the reaction HCOOH* → HCOO* + H* on Rh(211) precovered with 5.6 Cl per nm², 1.07 nm² cell / r2SCAN+rVV10//rev-vdW-DF2 (remark: not checked against measurements; the slab's lower magnetic state isn't used) / reaction energy (each species adsorbed separately) -0.34 eV
*CH$_{3}$CH$_{2}$I → *C$_{2}$H$_{5}$ + *I on CO*-precovered Ru(0001), 9.8 CO* nm⁻², 1.02 nm² cell / RPBE//rev-vdW-DF2 (remark: not checked against measurements) / reaction energy (each species adsorbed separately) 0.04 eV
α-cristobalite SiO$_{2}$(101) slab with 4.9 single Si–OH groups per square nanometer of surface, reaction O-TaCl3(OH)* + H2O → O-TaCl2(OH)2* + HCl (co-reactant's ligand exchange; following O-H* + TaCl5 → O-TaCl4* + HCl and then O-TaCl4* + H2O → O-TaCl3(OH)* + HCl; the grafted Ta is bonded to one O and one OH of the surface), 1.63 nm² cell / r2SCAN+rVV10 (remark: not checked against measurements) / reaction energy (from the separated reactants to the separated products) 0.13 eV / reaction energy (from the separated reactants to the separated products, at the best site found) -0.17 eV / reaction energy (from the separated reactants to the adsorbed products, before desorption) -0.41 eV / desorption energy of the gaseous product 0.54 eV
Al(Me-amd)(CH$_{3}$)$_{2}$(ads) → Al(CH$_{3}$)$_{2}$(ads) + Me-amd(ads) on RuAl(110) (Al/Ru-terminated), Me-amd: N,N'-dimethylacetamidinate / r2SCAN+rVV10//rev-vdW-DF2 (remark: this method puts whole depositions too far uphill; the slab's lower magnetic state isn't used) / reaction energy (each species adsorbed separately) -0.05 eV
the reaction CH2N* → HCN* + H* on Al-terminated θ-CuAl2(001) precovered with 8.2 N per nm², 1.46 nm² cell / optB88-vdW//rev-vdW-DF2 (remark: not checked against measurements; the surface itself rearranges; the layer rearranges into a higher form than its reference, and a lower one may exist; the layer rearranges into a lower form than its reference; the layer has a lower arrangement that the search missed; the search may have missed a lower arrangement of the layer; may include a further rebuilding of the surface) / reaction energy (each species adsorbed separately) 0.60 eV
elementary step CCHCC(O)CH2CH2CC* + * → CH2C(O)CCHC* + CH2CC* on Ir(100) / r2SCAN+rVV10//rev-vdW-DF2 (remark: not checked against measurements) / reaction energy (each species adsorbed separately) -0.29 eV
hydrogen-passivated germanium (110) surface outside the reaction site, reaction BH2* + H* → BH* + H2(g) (elimination from an adsorbed fragment; the group's H leaves with the other site's H, and its B atom bonds to that site) at two bonded surface atoms (Ge-BH2 and Ge-H), 1.36 nm² cell / HSE06-D3(BJ)//r2SCAN+rVV10 (remark: not checked against measurements; other bonds change too) / reaction energy (to the separated products) 1.69 eV